First-principles data

Formula & Case & Theory & Remark & Result \\
\hline
Ga$_{2}$O$_{3}$ (amorphous) & Ga atom (neighbours O at 1.83, 1.83, 1.88 and 1.90 Å; nearest metal Ga at 2.99 Å; 2.45 Å from the defect) at interstitial H (charge 0; as unbonded H; nearest metals Ga at 2.4 Å, Ga at 2.4 Å, Ga at 2.5 Å, Ga at 2.7 Å and Ga at 3.0 Å) & LAK on r2SCAN geometries & a learned potential made the glass; the isotropic part lacks core polarization; this form is never the stable one in HSE06 & ⁶⁹Ga isotropic HFC constant -50.9 MHz; gallium-69 principal hyperfine value of least magnitude -49.7 MHz; gallium-69 principal hyperfine parameter A of intermediate magnitude -51.1 MHz; principal ⁶⁹Ga HFCC (largest in magnitude) -51.9 MHz \\
a-InGaZnO$_{4}$ at a low density of 5.24 g/cm³ & Ga atom (neighbours O at 1.83, 1.83 and 1.88 Å; nearest metal Ga at 3.14 Å; 1.73 Å from the defect) with the most spin in its sphere at an O vacancy (charge +1; the missing O was bonded to 2 Ga and 2 Zn; nearest metals Ga at 1.7 Å, Zn at 2.1 Å, Zn at 2.3 Å, Ga at 2.6 Å and Zn at 3.5 Å) & LAK on r2SCAN geometries & not checked against measurements; a learned potential made the glass; the structure isn't a minimum in HSE06; the isotropic part lacks core polarization; this form is never the stable one in HSE06 & ⁶⁹Ga isotropic HFC constant 1877 MHz; gallium-69 principal hyperfine value of least magnitude 1807 MHz; gallium-69 principal hyperfine parameter A of intermediate magnitude 1810 MHz; principal ⁶⁹Ga HFCC (largest in magnitude) 2015 MHz \\
gallium zinc oxide (amorphous, 5 Ga per 1 Zn) & Ga atom (neighbours O at 1.82, 1.83 and 1.84 Å; nearest metal Ga at 2.80 Å; 1.68 Å from the defect) at an O vacancy holding one H (charge 0; as H on metal; the missing O was bonded to 2 Ga and 1 Zn; nearest metals Ga at 1.7 Å, Ga at 1.8 Å, Zn at 2.4 Å, Ga at 2.9 Å and Ga at 3.1 Å) & HSE06 on r2SCAN geometries & not checked against measurements; a learned potential made the glass; this method's Ga and In couplings were 30 to 70% too small in two measured radicals; the isotropic part lacks core polarization; this form is never the stable one in HSE06 & ⁶⁹Ga isotropic HFC constant 531 MHz; gallium-69 principal hyperfine value of least magnitude 475 MHz; gallium-69 principal hyperfine parameter A of intermediate magnitude 480 MHz; principal ⁶⁹Ga HFCC (largest in magnitude) 637 MHz \\
gallium zinc oxide (amorphous, 1 Ga per 1 Zn) & metal with the most spin at an O vacancy holding one H (charge 0; with one electron trapped on metals) & r²SCAN & not checked against measurements; a learned potential made the glass; this method's Ga and In couplings were 30 to 70% too small in two measured radicals; the isotropic part lacks core polarization; such forms are almost never the stable ones; some sites may ionize in a larger cell & isotropic ⁶⁹Ga hyperfine coupling (mean over 16 sites where that is Ga) 2036 MHz; isotropic ⁶⁹Ga hyperfine coupling (lowest of 16 sites where that is Ga) 636 MHz; isotropic ⁶⁹Ga hyperfine coupling (highest of 16 sites where that is Ga) 3629 MHz; scatter (1σ) of the isotropic ⁶⁹Ga hyperfine coupling (over 16 sites where that is Ga) 867 MHz \\